DFT results

CHf₂Si (Pmmn) by SCAN -> density of states within about 0.2 eV of the Fermi level 0.230 states/eV per atom
Cl₂MoP₂Re (P6̄m2), at a pressure of 1 GPa by LDA -> density of states within about 0.2 eV of the Fermi level 0.848 states/eV per atom
Ge3Sn2C3 (P3m1), at 4 GPa by PBEsol -> density of states within about 0.2 eV of the Fermi level 0.309 states/eV per atom
CoNiSi4 (P4/mmm), at 6 GPa by PBEsol -> density of states within about 0.2 eV of the Fermi level 0.175 states/eV per atom
S₅TaV (I4mm) by LDA -> density of states within about 0.2 eV of the Fermi level 0.589 states/eV per atom
NiRu₃ (Pmmm), +2% biaxial strain parallel to (001), zero out-of-plane strain by LDA -> density of states within about 0.2 eV of the Fermi level 1.252 states/eV per atom, mean Fermi velocity 3.681 10⁵ m/s
1T-PtSe2 (P-3m1), +1.5% biaxial strain in the (0001) plane, other dimensions held by LDA -> density of states within about 0.2 eV of the Fermi level 0.256 states/eV per atom, mean Fermi velocity 4.719 10⁵ m/s
Al₃C₃In (P6̄m2) by PBE -> density of states within about 0.2 eV of the Fermi level 0.253 states/eV per atom
Au₃NbS₂Te₂ (Cmm2) by r²SCAN+rVV10 -> density of states within about 0.2 eV of the Fermi level 0.204 states/eV per atom
Co₃Ge₂SiTi₃ (P6̄), +2% biaxial strain parallel to (0001), zero out-of-plane strain by PBE -> density of states within about 0.2 eV of the Fermi level 0.858 states/eV per atom
C₃GeSi₄ (Cm), +2% uniaxial deformation along [001] by PBEsol -> density of states within about 0.2 eV of the Fermi level 0.119 states/eV per atom, energy relative to the unstrained cell 3.721 meV/atom, uniaxial stress, positive in tension 4.607 GPa
B2 AlRu by LDA+SOC -> density of states within about 0.2 eV of the Fermi level 0.794 states/eV per atom, mean Fermi velocity 5.451 10⁵ m/s
NbNi₂Zr (Pm) by LDA -> density of states within about 0.2 eV of the Fermi level 1.103 states/eV per atom, mean Fermi velocity 1.882 10⁵ m/s
AgZn₃ (P6̄m2), (0001) plane strained biaxially by +1.2% by LDA (VWN) (remark: doubtful) -> density of states within about 0.2 eV of the Fermi level 0.225 states/eV per atom, mean Fermi velocity 11.81 10⁵ m/s
SSeV (P3m1) by LDA -> density of states within about 0.2 eV of the Fermi level 0.738 states/eV per atom, largest spin moment on one atom 0.000 μB
CdTm (Pm3̄m) by PBE (remark: doubtful: the average over energy may be far from the value at the Fermi level itself, and can even change the other way) -> density of states within about 0.2 eV of the Fermi level 4.065 states/eV per atom, mean Fermi velocity 0.988 10⁵ m/s, spin polarisation near the Fermi level -84.96 %
C₄Hf₃Ta (R3̄m) by PBEsol -> density of states within about 0.2 eV of the Fermi level 0.226 states/eV per atom
SeTl (P6₃/mmc), +1% biaxial strain parallel to (0001), zero out-of-plane strain by PBE -> density of states within about 0.2 eV of the Fermi level 0.560 states/eV per atom, mean Fermi velocity 5.289 10⁵ m/s, energy relative to the unstrained cell 1.336 meV/atom, mean in-plane stress, positive in tension 0.573 GPa
BaNi2As2 (C2/m), +2% biaxial strain in the (001) plane, other dimensions held by LDA -> density of states within about 0.2 eV of the Fermi level 0.761 states/eV per atom
CoNiRuSi₆ (P3m1), [0001]–[11̄00] shear strain: +6.75% by LDA -> density of states within about 0.2 eV of the Fermi level 0.365 states/eV per atom
AgRu (P-6m2) by r2SCAN -> density of states within about 0.2 eV of the Fermi level 1.342 states/eV per atom, mean Fermi velocity 3.430 10⁵ m/s
hexagonal CW, (0001) plane strained biaxially by +0.5% by PBEsol -> density of states within about 0.2 eV of the Fermi level 0.149 states/eV per atom, energy relative to the unstrained cell 1.259 meV/atom, mean in-plane stress, positive in tension 4.476 GPa
Hg3Sb (Pmmm), at 8 GPa by PBE -> density of states within about 0.2 eV of the Fermi level 0.430 states/eV per atom, mean Fermi velocity 9.542 10⁵ m/s
CaMnPBr (Pmm2), on the lattice of CaMnAsBr by PBEsol -> density of states within about 0.2 eV of the Fermi level 0.203 states/eV per atom, mean Fermi velocity 2.485 10⁵ m/s, spin polarisation near the Fermi level -22.25 %, largest spin moment on one atom 4.277 μB
TiNb4Ru5 (P4/mmm), +1.8% shear strain between [001] and [100] by LDA -> density of states within about 0.2 eV of the Fermi level 0.995 states/eV per atom, energy relative to the unstrained cell 0.966 meV/atom, shear stress 1.172 GPa
BGaN₄Sb₂ (Pmm2) by r²SCAN+rVV10 -> density of states within about 0.2 eV of the Fermi level 0.261 states/eV per atom
N₅Ti₃Zr₂ (R3̄m), at a pressure of 6 GPa by PBEsol -> density of states within about 0.2 eV of the Fermi level 0.380 states/eV per atom
InBAsSb (Pmm2), at 3 GPa by LAK -> density of states within about 0.2 eV of the Fermi level 0.311 states/eV per atom, mean Fermi velocity 7.621 10⁵ m/s
MoN₂Zr (P6̄m2), +2% biaxial strain parallel to (101̄0), zero out-of-plane strain by PBEsol -> density of states within about 0.2 eV of the Fermi level 0.491 states/eV per atom, energy relative to the unstrained cell 17.01 meV/atom, mean in-plane stress, positive in tension 12.46 GPa
Cd₃S₂SnTe₂ (P4/mmm), at a pressure of 2 GPa by r²SCAN+SOC -> density of states within about 0.2 eV of the Fermi level 0.136 states/eV per atom
marcasite-type NiSb₂, +2.4% biaxial strain parallel to (001), zero out-of-plane strain by PBEsol -> density of states within about 0.2 eV of the Fermi level 0.475 states/eV per atom
CoCu₄IrMoW (Amm2), +1% biaxial strain parallel to (001), zero out-of-plane strain by r2SCAN -> density of states within about 0.2 eV of the Fermi level 0.882 states/eV per atom, energy relative to the unstrained cell 3.912 meV/atom, mean in-plane stress, positive in tension 4.992 GPa